Simulation summary

Compound; Space group; System; Theory; Remark; Result
CdGeHf2Cl12; R-3m; -; rev-vdW-DF2; doubtful; hole effective mass mh* harmonically averaged over directions 3.309 mₑ
SnPtS2Se2; -; free-standing 2D crystal; GGA-PBE; -; hole effective mass mh* harmonically averaged over directions 0.379 mₑ
YTaO4; P2_1/c; -; GGA-PBEsol; -; hole effective mass mh* harmonically averaged over directions 3.413 mₑ
HfZrGe2O8; Cm; -; GGA-PBEsol; doubtful; hole effective mass mh* harmonically averaged over directions 2.385 mₑ
Hf3S3TeSe2; P31m; -; GLLB-SC; -; hole effective mass mh* harmonically averaged over directions 0.309 mₑ
SnSi5C6; P31m; -; GGA-PBE; -; "hole effective mass mh* harmonically averaged over directions 0.648 mₑ; shear modulus (VRH average) 159.7 GPa; Young's modulus (Voigt–Reuss–Hill average) 377.0 GPa; C11 434.6 GPa; C12 99.25 GPa"
Zn2PI; R3m; -; LDA; -; hole effective mass mh* harmonically averaged over directions 0.208 mₑ
Cd3CoSe4; Amm2; -; optB88-vdW; doubtful: the gap is so narrow that the bands may be inverted; hole effective mass mh* harmonically averaged over directions 1.147 mₑ
SnAlInGeO6; R3; -; LAK; -; hole effective mass mh* harmonically averaged over directions 1.585 mₑ
Cu3In2AlO6; C2/m; -; r2SCAN+rVV10; doubtful; hole effective mass mh* harmonically averaged over directions 2.777 mₑ
HfZrSn2O8; Pmm2; -; r²SCAN; doubtful: two programs disagree under PBEsol; hole effective mass mh* harmonically averaged over directions 4.637 mₑ
Cd2AsP3; C2; -; LDA; doubtful; hole effective mass mh* harmonically averaged over directions 0.607 mₑ
In3Al3Sb2PAs3; P31m; -; GGA-PBEsol; -; "hole effective mass mh* harmonically averaged over directions 0.128 mₑ; shear modulus (VRH average) 29.05 GPa; Young's modulus (Voigt–Reuss–Hill average) 74.95 GPa; largest normal-mode wavenumber at the simulation cell's Brillouin-zone center 395.5 cm-1; mixing energy relative to InAlPAs and InAlSbAs in the P3m1 structure -9.612 meV per atom; Poisson's ratio (Hill) 0.290"
Zn4Sn2SiGeN8; P1; -; GGA-PBE; -; "hole effective mass mh* harmonically averaged over directions 0.425 mₑ; mixing energy relative to Zn2SnGeN4 and Zn2SnSiN4 in the Pc structure 2.484 meV per atom"
In2GaAl9N12; P31m; -; GGA-PBEsol; -; "hole effective mass mh* harmonically averaged over directions 0.680 mₑ; mixing energy relative to GaAl3N4 and InAl3N4 in the P3m1 structure -3.216 meV per atom"
Hg2Zn3S4Se; Imm2; -; GGA-PBEsol; -; "hole effective mass mh* harmonically averaged over directions 0.173 mₑ; shear modulus (VRH average) 24.06 GPa; Young's modulus (Voigt–Reuss–Hill average) 64.60 GPa; Poisson's ratio (Hill) 0.342; longitudinal wave velocity of the polycrystalline aggregate 4.083 km s⁻¹"
MgSn3O4; I4mm; free-standing 2D crystal, 2 monolayers; LDA; -; hole effective mass mh* harmonically averaged over directions 1.413 mₑ
PbBi2Se4; R-3m; -; r2SCAN+rVV10; -; hole effective mass mh* harmonically averaged over directions 0.201 mₑ
β-V2O5; -; free-standing 2D crystal, 1 ML; rev-vdW-DF2; doubtful; hole effective mass mh* harmonically averaged over directions 4.401 mₑ
SiGe5C6; P31m; -; GGA-PBEsol; -; "hole effective mass mh* harmonically averaged over directions 0.455 mₑ; shear modulus (VRH average) 139.1 GPa; Young's modulus (Voigt–Reuss–Hill average) 328.8 GPa; largest normal-mode wavenumber at the simulation cell's Brillouin-zone center 911.0 cm-1; mixing energy relative to GeC and SiC in the P-6m2 structure 0.147 meV per atom; Poisson's ratio (Hill) 0.182"
TlSrI3; Cmcm; -; r²SCAN; -; hole effective mass mh* harmonically averaged over directions 3.405 mₑ
Na3BSeS2; C2/c; -; GGA-PBEsol; doubtful; hole effective mass mh* harmonically averaged over directions 1.663 mₑ
In2GaAlP4; Pm; -; SCAN; -; hole effective mass mh* harmonically averaged over directions 0.242 mₑ
Al5P2As3; R3m; -; r²SCAN; -; hole effective mass mh* harmonically averaged over directions 0.342 mₑ
HfPtS4; P2/m; free-standing 2D crystal, 2 monolayers; GGA-PBEsol; doubtful: the cells may differ in a second way, such as a distortion that only some of them made, so their differences needn't come from the stated change; hole effective mass mh* harmonically averaged over directions 0.599 mₑ
InAl2N3; Cmc2_1; -; GGA-PBE; -; hole effective mass mh* harmonically averaged over directions 0.574 mₑ
O1-NiO2; -; free-standing 2D crystal, 2 monolayers; PBE+D3(BJ); doubtful; hole effective mass mh* harmonically averaged over directions 3.154 mₑ
MgZnBr4; P2/m; -; GLLB-SC; -; hole effective mass mh* harmonically averaged over directions 1.217 mₑ
CdPb3O4; P4mm; sheet, 2 layers; rev-vdW-DF2; -; hole effective mass mh* harmonically averaged over directions 0.658 mₑ
CsRbPdCl6; F-43m; -; GGA-PBEsol; doubtful; hole effective mass mh* harmonically averaged over directions 1.695 mₑ
Ga4ScAlN6; Cm; -; GGA-PBE; doubtful; hole effective mass mh* harmonically averaged over directions 0.549 mₑ
ZrNBr; Pmmn; -; PBE+D3(BJ); -; hole effective mass mh* harmonically averaged over directions 0.710 mₑ